{"formula": "In2AlGaSe2Te2", "case": "two-dimensional (2D) nanosheet", "xc": "PW91", "remark": "doubtful: it includes the strain energy of another functional's geometry", "energy of mixing from InGaSeTe and InAlSeTe as such sheets [meV/atom]": -4.214}